Computed values

A complex of a H interstitial defect and a Ga-for-Si substitution in quartz (silicon(IV) oxide) [P3_221] (charge 0, C1 symmetry, local vibrational mode: the only one, mainly a stretch of O-H) was studied in DFT (r2SCAN), where its harmonic wavenumber equals 3524 cm-1, its harmonic vibrational frequency of the deuterated defect (H → D) equals 2566 cm-1 and its harmonic LVM frequency with one ¹⁶O located 0.98 Å from the defect H replaced by ¹⁸O equals 3513 cm-1.
Within r2SCAN+rVV10, the band of the bend of SiH bonded to Si (one mode per cell) at the reacting site after the step Si2H5* → SiH* + SiH4(g) (at two bonded surface atoms (Si-Si2H5 and Si-H)) on Si(110) with adsorbed H covering the rest of the surface (1.3 nm² supercell) (remark: the product may have lower forms) is found to have a harmonic wavenumber of 556 cm-1 and a harmonic frequency with H replaced by D of 425 cm-1.